Calculated properties

PET-OMat-S (machine-learned potential) gives Sc3PtGa2Al3 in P-62m, No. 189 (remark: without LO-TO splitting) a highest-frequency Γ mode without LO–TO splitting of 356 cm-1. SevenNet-0+D3(BJ) (machine-learned potential) gives Ga2TaNbO8 in P2, No. 3 (remark: without LO-TO splitting) a highest-frequency Γ mode without LO–TO splitting of 787 cm-1. DFT-PBEsol gives diamond (carbon) (remark: without LO-TO splitting) a highest-frequency Γ mode without LO–TO splitting of 1306 cm-1. In the lab, it shows a highest zone-centre phonon of 1332 cm⁻¹ (diamond, single crystal, T2g, Raman). DFT-PBEsol predicts that BeCd2ZnTe4 in R3m (remark: without LO-TO splitting) has a highest-frequency Γ mode without LO–TO splitting of 461 cm-1. DFT-PBEsol gives Ba2CaO3 in C2/c, No. 15 (under +2.4% shear between [001] and [010]) (remark: without LO-TO splitting) a highest-frequency Γ mode without LO–TO splitting of 551 cm-1. DFT-r2SCAN gives W2AlC in P63/mmc, No. 194 (-2.25% isotropic strain within the (10-10) plane) (remark: without LO-TO splitting) a highest-frequency Γ mode without LO–TO splitting of 715 cm-1. DFT-HSE06 predicts that PdAu2In in Fm-3m (remark: without LO-TO splitting) has a highest-frequency Γ mode without LO–TO splitting of 145 cm-1. DFT-r2SCAN gives CdHg6Te7 in R3m, No. 160 (lattice fixed to that of MgHg6Te7) (remark: without LO-TO splitting) a highest-frequency Γ mode without LO–TO splitting of 149 cm-1. DFT-PBEsol gives ZnSiN2 in I-42d (+1.2% biaxial strain in the (001) plane) (remark: without LO-TO splitting) a highest-frequency Γ mode without LO–TO splitting of 872 cm-1. SevenNet-l3i5 (machine-learned potential) predicts that V3Ru in Immm, No. 71 (remark: without LO-TO splitting) has a highest-frequency Γ mode without LO–TO splitting of 261 cm-1. DFT-r2SCAN predicts that ZnHfO3 in R-3, No. 148 (remark: without LO-TO splitting) has a highest-frequency Γ mode without LO–TO splitting of 670 cm-1. PET-OMat-S (machine-learned potential) predicts that ruthenium monoboride (RuB) in P63/mmc, No. 194 (remark: without LO-TO splitting) has a highest-frequency Γ mode without LO–TO splitting of 536 cm-1.